Simulation summary

[r²SCAN] H interstitial in amorphous In-Ga-Zn-O (In:Ga:Zn = 2:3:1), -1 charge state, OH with O bonded to Ga (2.08 Å) and In×2 (2.16/2.28 Å), d(H···O) = 2.32 Å to the next O (remark: a learned potential made the glass; this method's wavenumbers just missed their lab check): harmonic O-H stretching frequency = 3619 cm^-1, length of the O–H bond = 0.972 Å, Bader atomic charge of H = 0.59 e
[r²SCAN] H interstitial in amorphous In-Ga-Zn-O (In:Ga:Zn = 1:3:6), charge state +1, H forms a hydroxyl on an O with two Zn neighbours (2.03, 2.12 Å) and one In (2.28 Å), nearest other O 1.74 Å from H (remark: a learned potential made the glass; this method's wavenumbers just missed their lab check): harmonic O-H stretching frequency = 3053 cm^-1, length of the O–H bond = 1.001 Å, Bader atomic charge of H = 0.62 e
[r²SCAN] hydrogen interstitial defect in a-Ga-Zn-O, Ga/Zn = 5/1, charge state -1, H forms a hydroxyl on an O with two Ga neighbours (1.94, 2.03 Å) and one Zn (2.10 Å), nearest other O 1.48 Å from H (remark: a learned potential made the glass; this method's wavenumbers just missed their lab check): harmonic O-H stretching frequency = 2633 cm^-1, length of the O–H bond = 1.019 Å, Bader atomic charge of H = 0.64 e
[r²SCAN] hydrogen interstitial defect in a-In-W-O, In/W = 5/1, q = -1, H attached to an O that binds In at 2.17 Å, 2.29 Å and 2.46 Å, with the second-nearest O 1.87 Å from H (remark: a learned potential made the glass; this method's wavenumbers just missed their lab check): harmonic O-H stretching frequency = 3474 cm^-1, length of the O–H bond = 0.979 Å, Bader atomic charge of H = 0.61 e
[r²SCAN] H interstitial in amorphous In-Ga-Zn-O (In:Ga:Zn = 2:1:1), charge -1, hydroxyl O bonded to Zn at 1.91 and 2.00 Å, next O at 1.69 Å from H (remark: a learned potential made the glass; this method's wavenumbers just missed their lab check): harmonic O-H stretching frequency = 3353 cm^-1, length of the O–H bond = 0.979 Å, Bader atomic charge of H = 0.60 e
[r²SCAN] H interstitial in amorphous In-Ga-Zn-O (In:Ga:Zn = 2:1:3), hydroxyl O bridging Ga at 1.98 Å, Zn at 2.25 Å and In at 2.29 Å, 2.3 Å between H and the next-closest O, defect in the +1 state (remark: a learned potential made the glass; this method's wavenumbers just missed their lab check): harmonic O-H stretching frequency = 3588 cm^-1, length of the O–H bond = 0.975 Å, Bader atomic charge of H = 0.59 e
[r²SCAN] interstitial H in amorphous In-Ga-Zn oxide (In:Ga:Zn = 2:2:1), charge +1, as a hydroxyl whose O is bonded to In at 2.22 Å, In at 2.28 Å, In at 2.42 Å, with the next O 2.29 Å from H (remark: a learned potential made the glass; this method's wavenumbers just missed their lab check): harmonic O-H stretching frequency = 3618 cm^-1, length of the O–H bond = 0.973 Å, Bader atomic charge of H = 0.59 e
[r²SCAN] H_i in a-InGaZnO4 (quench rate 3 K/ps), q = -1, hydroxyl with O–Ga = 1.83 Å and O–Zn = 1.97 Å, next O at 1.65 Å from H (remark: a learned potential made the glass; this method's wavenumbers just missed their lab check): harmonic O-H stretching frequency = 2969 cm^-1, length of the O–H bond = 1.002 Å, Bader atomic charge of H = 0.63 e
[r²SCAN] interstitial H in amorphous In-Zn oxide (In:Zn = 2:1), charge +1, as a hydroxyl whose O is bonded to Zn at 2.02 Å, Zn at 2.13 Å, In at 2.24 Å, with the next O 1.8 Å from H (remark: a learned potential made the glass; this method's wavenumbers just missed their lab check): harmonic O-H stretching frequency = 3384 cm^-1, length of the O–H bond = 0.982 Å, Bader atomic charge of H = 0.59 e
[r²SCAN] hydrogen interstitial defect in a-Ga-Zn-O, Ga/Zn = 1/1, q = +1, hydroxyl with O–Ga = 1.83 Å and O–Zn = 1.97 Å, next O at 1.66 Å from H (remark: a learned potential made the glass; this method's wavenumbers just missed their lab check): harmonic O-H stretching frequency = 3058 cm^-1, length of the O–H bond = 0.997 Å, Bader atomic charge of H = 0.64 e
[r²SCAN] hydrogen interstitial defect in a-Ga-Zn-O, Ga/Zn = 1/2, q = +1, H attached to an O that binds Zn at 1.96 Å, 2.02 Å and 2.27 Å, with the second-nearest O 1.73 Å from H (remark: a learned potential made the glass; this method's wavenumbers just missed their lab check): harmonic O-H stretching frequency = 3245 cm^-1, length of the O–H bond = 0.990 Å, Bader atomic charge of H = 0.62 e
[r²SCAN] hydrogen interstitial defect in a-In-Si-O, In/Si = 5/1, q = -1, H attached to an O that binds In at 2.17 Å, 2.25 Å and 2.46 Å, with the second-nearest O 2.09 Å from H (remark: a learned potential made the glass; this method's wavenumbers just missed their lab check): harmonic O-H stretching frequency = 3657 cm^-1, length of the O–H bond = 0.970 Å, Bader atomic charge of H = 0.57 e
[r²SCAN] hydrogen interstitial defect in a-In-Zn-O, In/Zn = 1/3, charge state -1, H forms a hydroxyl on an O with two Zn neighbours (2.00, 2.17 Å) and one In (2.33 Å), nearest other O 1.91 Å from H (remark: a learned potential made the glass; this method's wavenumbers just missed their lab check): harmonic O-H stretching frequency = 3478 cm^-1, length of the O–H bond = 0.977 Å, Bader atomic charge of H = 0.58 e
[r²SCAN] interstitial H in amorphous In2O3, charge -1, as a hydroxyl whose O is bonded to In at 2.09 Å, In at 2.40 Å, In at 2.49 Å, with the next O 1.92 Å from H (remark: a learned potential made the glass; this method's wavenumbers just missed their lab check): harmonic O-H stretching frequency = 3437 cm^-1, length of the O–H bond = 0.982 Å, Bader atomic charge of H = 0.62 e
[r²SCAN] H interstitial in amorphous In-Ga-Zn-O (In:Ga:Zn = 1:3:2), q = -1, hydroxyl with O–Zn = 2.01 Å and O–Ga = 2.03 Å, next O at 1.89 Å from H (remark: a learned potential made the glass; this method's wavenumbers just missed their lab check): harmonic O-H stretching frequency = 3367 cm^-1, length of the O–H bond = 0.984 Å, Bader atomic charge of H = 0.61 e
[r²SCAN] H interstitial in amorphous In-Ga-Zn-O (In:Ga:Zn = 4:2:3), q = +1, H attached to an O that binds In at 2.22 Å, 2.29 Å and 2.36 Å, with the second-nearest O 2.55 Å from H (remark: a learned potential made the glass; this method's wavenumbers just missed their lab check): harmonic O-H stretching frequency = 3669 cm^-1, length of the O–H bond = 0.971 Å, Bader atomic charge of H = 0.58 e
[r²SCAN] H interstitial in amorphous In-Ga-Zn-O (In:Ga:Zn = 4:1:1), q = +1, H attached to an O that binds In at 2.16 Å, 2.22 Å and 2.23 Å, with the second-nearest O 1.75 Å from H (remark: a learned potential made the glass; this method's wavenumbers just missed their lab check): harmonic O-H stretching frequency = 3056 cm^-1, length of the O–H bond = 1.000 Å, Bader atomic charge of H = 0.63 e
[r²SCAN] interstitial H in amorphous In-Ga oxide (In:Ga = 1:1), charge +1, as a hydroxyl whose O is bonded to Ga at 1.90 Å, In at 2.08 Å, with the next O 2.39 Å from H (remark: a learned potential made the glass; this method's wavenumbers just missed their lab check): harmonic O-H stretching frequency = 3741 cm^-1, length of the O–H bond = 0.966 Å, Bader atomic charge of H = 0.60 e
[r²SCAN] interstitial H in amorphous In-Zn oxide (In:Zn = 5:1), charge +1, as a hydroxyl whose O is bonded to In at 2.15 Å, In at 2.23 Å, In at 2.44 Å, with the next O 1.95 Å from H (remark: a learned potential made the glass; this method's wavenumbers just missed their lab check): harmonic O-H stretching frequency = 3391 cm^-1, length of the O–H bond = 0.983 Å, Bader atomic charge of H = 0.60 e
[r²SCAN] hydrogen interstitial defect in a-In-Ga-O, In/Ga = 2/1, q = +1, hydroxyl with O–Ga = 1.91 Å and O–In = 2.31 Å, next O at 2.26 Å from H (remark: a learned potential made the glass; this method's wavenumbers just missed their lab check): harmonic O-H stretching frequency = 3623 cm^-1, length of the O–H bond = 0.973 Å, Bader atomic charge of H = 0.60 e
[r²SCAN] interstitial H in amorphous In-Ga oxide (In:Ga = 3:1), charge -1, as a hydroxyl whose O is bonded to In at 2.10 Å, In at 2.21 Å, with the next O 1.77 Å from H (remark: a learned potential made the glass; this method's wavenumbers just missed their lab check): harmonic O-H stretching frequency = 3341 cm^-1, length of the O–H bond = 0.983 Å, Bader atomic charge of H = 0.61 e
[r²SCAN] interstitial H in amorphous In-Ga-Zn oxide (In:Ga:Zn = 3:1:1), charge +1, as a hydroxyl whose O is bonded to Zn at 1.94 Å, In at 2.29 Å, In at 2.33 Å, with the next O 2.29 Å from H (remark: a learned potential made the glass; this method's wavenumbers just missed their lab check): harmonic O-H stretching frequency = 3655 cm^-1, length of the O–H bond = 0.969 Å, Bader atomic charge of H = 0.55 e
[r²SCAN] interstitial H in amorphous In-Ga oxide (In:Ga = 1:2), charge -1, as a hydroxyl whose O is bonded to Ga at 1.89 Å, In at 2.10 Å, with the next O 1.67 Å from H (remark: a learned potential made the glass; this method's wavenumbers just missed their lab check): harmonic O-H stretching frequency = 3121 cm^-1, length of the O–H bond = 0.996 Å, Bader atomic charge of H = 0.63 e
[r²SCAN] H interstitial in amorphous In-Ga-Zn-O (In:Ga:Zn = 3:1:2), charge -1, hydroxyl O bonded to In at 2.14 and 2.19 Å, next O at 2.93 Å from H (remark: a learned potential made the glass; this method's wavenumbers just missed their lab check): harmonic O-H stretching frequency = 3364 cm^-1, length of the O–H bond = 0.979 Å, Bader atomic charge of H = 0.49 e
[r²SCAN] H interstitial in amorphous In-Ga-Zn-O (In:Ga:Zn = 1:1:2), hydroxyl O bridging Ga at 1.88 Å, Zn at 2.13 Å and In at 2.45 Å, 1.71 Å between H and the next-closest O, defect in the -1 state (remark: a learned potential made the glass; this method's wavenumbers just missed their lab check): harmonic O-H stretching frequency = 3116 cm^-1, length of the O–H bond = 0.995 Å, Bader atomic charge of H = 0.63 e
[r²SCAN] interstitial H in amorphous In-Ga-Zn oxide (In:Ga:Zn = 10:1:1), charge +1, as a hydroxyl whose O is bonded to In at 2.24 Å, In at 2.29 Å, In at 2.34 Å, with the next O 2.4 Å from H (remark: a learned potential made the glass; this method's wavenumbers just missed their lab check): harmonic O-H stretching frequency = 3624 cm^-1, length of the O–H bond = 0.974 Å, Bader atomic charge of H = 0.58 e
[r²SCAN] H interstitial in amorphous In-Ga-Zn-O (In:Ga:Zn = 5:1:6), +1 charge state, OH with O bonded to Zn (2.01 Å) and In×2 (2.16/2.29 Å), d(H···O) = 1.58 Å to the next O (remark: a learned potential made the glass; this method's wavenumbers just missed their lab check): harmonic O-H stretching frequency = 2784 cm^-1, length of the O–H bond = 1.013 Å, Bader atomic charge of H = 0.63 e
[r²SCAN] interstitial H in amorphous In-Ga-Zn oxide (In:Ga:Zn = 2:1:2), charge -1, as a hydroxyl whose O is bonded to Ga at 2.02 Å, Ga at 2.02 Å, Zn at 2.29 Å, with the next O 2.15 Å from H (remark: a learned potential made the glass; this method's wavenumbers just missed their lab check): harmonic O-H stretching frequency = 3631 cm^-1, length of the O–H bond = 0.971 Å, Bader atomic charge of H = 0.59 e
[r²SCAN] H interstitial in amorphous In-Ga-Zn-O (In:Ga:Zn = 3:2:1), +1 charge state, OH with O bonded to Zn (2.03 Å) and In×2 (2.23/2.24 Å), d(H···O) = 2.05 Å to the next O (remark: a learned potential made the glass; this method's wavenumbers just missed their lab check): harmonic O-H stretching frequency = 3659 cm^-1, length of the O–H bond = 0.969 Å, Bader atomic charge of H = 0.57 e